Computed values

| formula | space group | system | functional | remark | work function [eV] | experiment |
|---|---|---|---|---|---|---|
| TaCr$_{2}$ intermetallic | P6$_{3}$/mmc | (10-10) facet, 12.6 Å thick layer | PBE | doubtful | 4.13 | - |
| MgAg$_{3}$ intermetallic | I4/mmm | (100) facet, 8.1 Å thick layer | r2SCAN | - | 4.02 | - |
| (001) iridium oxide surface | Pa-3 | 12.2 Å thick layer | r2SCAN | - | 5.52 | - |
| SnGe | R-3m | (0001) surface, 21.5 Å film, hydrogen-capped | LDA | - | 4.60 | - |
| (010) Si$_{2}$CGe surface | Cm | 5.2 Å thick layer | PBE | - | 5.05 | - |
| (10-10) alpha-titanium surface | - | 10.2 Å thick layer | PBE | - | 3.86 | Ti (P63/mmc): work function 4.3 eV (typical literature value) |
| Pt2Si | I4/mmm | (100) surface, 9.8 Å film | PBEsol | - | 5.30 | Pt2Si (I4/mmm): work function 5.6 eV (approximate mid-value of reported values) |
| (101) ditantalum silicide surface | I4/mcm | 7.9 Å thick layer | PBE | - | 4.04 | - |